Calculated properties

* C15H15Cl5Cu5N3S3 [Cm]: r²SCAN+rVV10 energy separation ΔE to the next valence band 0.07 eV
* orthorhombic ScTiZr [Cmcm]: r2SCAN DOS at the Fermi level 1.03 per eV per atom
* monoclinic Br4InTlZn [P21/m]: r²SCAN+rVV10 shifted to the HSE06 gap n (E ∥ b, λ = 589 nm) 2.17, refractive index n for 589 nm light polarised nearly normal to the b–c plane 2.22, refractive index at 5° from [001] at a wavelength of 589 nm 2.30
* Ba2BiScO6 [Fm-3m]: r2SCAN ΔHf -2.68 eV/atom
* Ti4C2O [C2/m]: r2SCAN Ti 3d electron count per atom (filled states) 2.8, barycentre of the filled part of the Ti 3d band referenced to the Fermi energy -2.74 eV, C 2p electron count per atom (filled states) 3.3, barycentre of the filled part of the C 2p band referenced to the Fermi energy -3.74 eV, O 2p electron count per atom (filled states) 4.9, barycentre of the filled part of the O 2p band referenced to the Fermi energy -6.97 eV
* Na4YSc3Se8 [R-3m]: r²SCAN shifted to the HSE06 gap calculated absorption threshold measured from the band-gap energy 0.71 eV, energy at which direct absorption first reaches 10 per micrometre 3.14 eV, direct absorption coefficient at 589 nm 0.00 per μm, maximum theoretical PV efficiency for a 0.5-micrometer-thick absorber (direct absorption only) 5.4 %
* triclinic C16H13BrO2S [P-1]: r²SCAN+rVV10 E_hull 220 meV per atom, cohesive energy of the solid 5.05 eV/atom, mass density 1.76 g/cm^3
* Cu2InRuO6 [P-1]: r2SCAN valence-band effective DOS at room temperature 2.3e+20 per cm³, splitting between the top valence band and the next same-spin band 0.14 eV, separation of the valence-band edges of the two spin channels 0.27 eV
* tetragonal As3La2Pd4Te [P-4m2]: r2SCAN average imaginary part of the interband relative permittivity (800–2500 nm) 24
* fcc strontium: r2SCAN avg. Bader vol. (Sr) 57.1 Å³
* Mn2Pd8Si [Immm]: r2SCAN plasma frequency 3.41 eV, rms electron group velocity at EF 4.77 ×10⁵ m/s, ρ0 × λ 21.7 ×10⁻¹⁶ Ω m², lowest Drude plasma frequency 2.72 eV, ħω_p (max) 3.95 eV, ρλ product along the best axis 17.8 ×10⁻¹⁶ Ω m²
* cotunnite-type europium dichloride: r²SCAN+rVV10 shifted to the HSE06 gap n (E ∥ a, λ = 589 nm) 1.89, n (E ∥ b, λ = 589 nm) 1.90, RI at 589 nm (along c) 1.90